Calculated properties

the reaction Co(iPr-amd)2* → Co(CH3CH(CH2)NC(CH3)NCH(CH3)CH3)(iPr-amd)* + H* on Co/Si-terminated CoSi(100) precovered with 10.2 H per nm², 1.56 nm² cell, iPr-amd: N,N'-diisopropylacetamidinate; RPBE//rev-vdW-DF2 (remark: the clean surface was searched harder than the layer; may be bound too weakly, as this method favours another spin); TS energy shift, covered minus clean surface, gas-referenced: 2.64 eV
c-boron nitride, substitutional Zn on the B site, charge 0, spin 1/2, about C3v symmetry, nucleus: B with 4 N at 1.50 to 1.58 Å, 3.19 Å from the atom with the most spin, mean of 6 alike; DFT-HSE06 (remark: the sign means little, as η is near 1); ¹¹B quadrupolar coupling constant C_Q: -0.46 MHz; EFG asymmetry parameter η: 0.98